When a bromine dopant on a sulfur site ($\mathrm{Br_{S}}$) in SnHgAg$_{2}$S$_{2}$Se$_{2}$ (C2) (1/8 substitution) is calculated with HSE06, the calculated largest E$_{g}$ near the Fermi energy is 0.440 eV and the calculated highest occupied to lowest unoccupied eigenvalue gap is 0.000 eV.
We ran RS-DDH on the neutral beryllium self-interstitial ($\mathrm{Be_{i}}$) in Be$_{2}$LiNaAs$_{2}$ (P$\bar{3}$m1) (54 atoms per supercell) and found that its calculated largest E$_{g}$ near the Fermi energy is 1.550 eV and its largest atomic spin magnetic moment is 0.000 μ_B.
When a chromium dopant on a calcium site ($\mathrm{Cr_{Ca}}$) in triclinic CaGe$_{2}$O$_{5}$ (1/4 substitution) is calculated with r2SCAN, the calculated largest E$_{g}$ near the Fermi energy is 1.295 eV and the calculated highest occupied to lowest unoccupied eigenvalue gap is 0.747 eV.
When CdMgSTe (R3m) is calculated with r²SCAN+rVV10, the calculated largest E$_{g}$ near the Fermi energy is 0.792 eV and the calculated highest occupied to lowest unoccupied eigenvalue gap is 0.792 eV.